DFT results

Calculations on C20H19ClN2O (space group P1, No. 1) with r2SCAN+rVV10 yield a nearest neighbours (H–O) of 0.99 Å, a nearest neighbours (H–N) of 1.07 Å, a nearest neighbours (C–H) of 1.08 Å, a nearest neighbours (C–N) of 1.34 Å, a nearest neighbours (C–C) of 1.39 Å and a nearest neighbours (H–Cl) of 2.09 Å.